We ran DFT-LDA on GaTa (Cmmm) (+3% uniaxial strain along [010], other dimensions held) and found that its density of states N(E) averaged over approximately E$_{F}$ ± 0.2 eV is 0.428 states/eV per atom, its mean magnitude of the group velocity on the Fermi surface is 5.446 10⁵ m/s, its strain energy is 11.64 meV/atom and its applied uniaxial stress (σ > 0 for tension) is 7.578 GPa.
When Cr$_{4}$V$_{2}$Si$_{5}$ (No. 72) is calculated with DFT (PBE), the formation enthalpy is -0.41 eV atom⁻¹.
When In$_{2}$GaAl$_{3}$Sb$_{3}$As$_{3}$ (No. 8) is calculated with SevenNet-l3i5 (machine-learned potential), the compression modulus is 51 GPa.
When V2AlC (P63/mmc) (on the lattice of Ti2AlC) is calculated with DFT (PBEsol), the density of states N(E) averaged over approximately E$_{F}$ ± 0.2 eV is 0.670 states/eV per atom.
When ordered W$_{0.5}$Mo$_{0.5}$N (No. 25) (-1% uniaxial strain along [100]) is calculated with r2SCAN meta-GGA, the cell volume per atom is 10.1 A^3/atom.
When LiPF6 (R-3) is calculated with DFT (PBEsol), the static k value is 5.3.
We ran r2SCAN meta-GGA on ordered Si$_{0.5}$Sn$_{0.5}$ (No. 15) and found that its mean Sn-site bond distance (CN = 4) is 2.778 Å.
When AgCrTe$_{2}$ (No. 160) is calculated with DFT-LDA, the magnetic moment per atom is 0.76 μB per atom.